Computed values

[RPBE] W in place of Cu at a Σ5 symmetric tilt grain boundary in FCC Cu (boundary plane (310), tilt axis [001]), GB area per W atom 0.20 nm², pulled perpendicular to the GB at 0 K with Poisson contraction suppressed, GBs spaced 12 Å apart in a 40-site bicrystal of minimum transverse size 3.6 Å (remark: not checked against measurements; usually a few % past an instability): peak normal stress σ_max in an ab initio tensile test = 16.6 GPa
[r2SCAN meta-GGA] InP [F-43m], ordered alloy with Ga on 1 of 8 In sites, In7GaP8 (F-43m), uncharged cell, stretched in the [111] direction with all other strains free to relax (remark: not checked against measurements; earlier instabilities weren't tested): theoretical tensile strength, taken at the first true-stress peak = 11.9 GPa, engineering strain corresponding to the ideal tensile strength = 13.8 %, relative change in ideal tensile strength (ITS) compared with the undoped material = -5.4 %